1. a-MoO3 with 4.1 OH/nm² (Mo native oxide model), reaction O-H* + MoO2Br2 → O-MoO2Br* + HBr, cell footprint 1.46 nm², gas pressure set to 10 Pa: transition-state theory on HSE06-D3(BJ)//r2SCAN+rVV10 (remark: r2SCAN+rVV10 missed its lab check on sticking probabilities; an upper limit; from a constrained structure, not a true saddle; one patch of a glass that a learned potential made; with estimated vibrations) log10 of the net rate per site in s⁻¹, ignoring competing reactions (150 °C) -4.1, log10 of the net rate per site in s⁻¹, ignoring competing reactions (250 °C) -3.6, log10 of the net rate per site in s⁻¹, ignoring competing reactions (350 °C) -3.1, log10 of the net rate per site in s⁻¹, ignoring competing reactions (450 °C) -2.8
2. clean RuAl(110) surface, Si atom (bonded to 4 Br) of intact adsorbed SiBr4, surface coverage 1.00 nm⁻²: r2SCAN+rVV10 (remark: at best metastable, as a reacted form is lower) shortest bond length Si-Br 2.20 Å, longest bond length Si-Br 2.24 Å, height above the adsorbate-free surface's top heavy atom 3.7 Å